Computed values

Task: estimate the DFT-LDA result for CaAu2SiGe (Fmm2) (remark: doubtful: it includes the strain energy of another functional's geometry).
Answer: CaAu2Ge2–CaAu2Si2 mixing energy (I4/mmm endmembers as reference) -3.443 meV/atom